Simulation summary

Zr3WN6 [Cmc21]
functional: r²SCAN
lowest E_f (antisite pair): 2.72 eV

dizinc stannate (Zn2SnO4) [P4122], elements: metals
functional: HSE06
lowest E_f (antisite pair): 0.85 eV

LaFeGe3 [I4mm]
functional: r²SCAN
lowest E_f (antisite pair): 1.40 eV

Mn3CoSi4 [R3]
functional: r²SCAN
lowest E_f (antisite pair): -0.20 eV

MnCo2Al4 [R-3m]
functional: r²SCAN
lowest E_f (antisite pair): 1.25 eV

MgZr3O [Cmcm]
functional: r²SCAN
lowest E_f (antisite pair): 0.79 eV

Lu2FeAl3 [R-3m]
functional: r²SCAN
lowest E_f (antisite pair): 0.18 eV

hexagonal C40 titanium disilicide, elements: metals
functional: r²SCAN
lowest E_f (antisite pair): 3.53 eV

BeGeAs2 [I-42d]
functional: r2SCAN+rVV10
lowest E_f (antisite pair): 0.84 eV

ScIr6Si4 [P-6m2]
functional: r²SCAN
lowest E_f (antisite pair): 3.39 eV

ScGeTe4 [Cmc21]
functional: r2SCAN+rVV10
lowest E_f (antisite pair): 0.58 eV

CsLaCdSe3 [Cmcm]
functional: HSE06
lowest E_f (antisite pair): 1.97 eV

BiSb3Se6 [R3m], elements: metals
functional: r²SCAN
lowest E_f (antisite pair): -0.13 eV

tantalum digermanide (TaGe2) [P6222]
functional: r²SCAN
lowest E_f (antisite pair): 3.87 eV

Ca2OsSi2 [C2/m]
functional: r²SCAN
lowest E_f (antisite pair): 2.01 eV

ScCoGe [Pnma], elements: metals
functional: r²SCAN
lowest E_f (antisite pair): 2.54 eV